Ba6MgZnO8 (R32); MACE-MPA-0 (machine-learned potential); formation energy: -2.4 eV per atom
Cd4SnSe4Te (R3m); r2SCAN+rVV10; formation energy: -0.6 eV per atom
K2Pd3Se4 (Fmmm); r2SCAN meta-GGA (remark: without LO-TO splitting); ω_max(Γ): 251 cm⁻¹
CdPb6STe6 (R3m), +1.5% biaxial strain in the (0001) plane; DFT (PBEsol); theoretical band gap E_g: 0.5 eV
CoAgCuBr4 (I-4); PBEsol+DMFT; maximum PM-phase persistent d-shell moment: 2.901 Bohr magnetons; maximum short-time (τ = 0) d-shell moment: 2.921 Bohr magnetons
ZnCaGeH (P4/nmm), on the lattice of CaNiGeH; DFT (PBEsol); density of electronic states g(E) within roughly 0.2 eV on either side of the Fermi level: 0.238 states/eV per atom
NiPd3Si8 (Pm-3m); HSE06 hybrid DFT (remark: doubtful); enthalpy of mixing ΔH_mix from the Fm-3m end members NiSi2 and PdSi2: 10.25 meV/atom
Al5PtCo (Cm), on the lattice of CoNiAl5; HISS+SOC; theoretical band gap E_g: 0.0 eV
MgCd5S3Se3 (P3m1); HSE06 hybrid DFT; formation energy: -0.9 eV per atom
Pt5Ce (P6/mmm); PBEsol+SOC; total magnetic moment per atom: 0.0 μB per atom
ZrSSe (P3m1), +2% biaxial strain in the (0001) plane; r2SCAN+D3(BJ); strain energy: 8.628 meV/atom; ⟨σ_∥⟩ (tension positive): 2.836 GPa
Sn6S5Se (P-3m1); DFT (PBEsol); softest optical mode frequency at q = 0 (negative if unstable): 34.79 cm⁻¹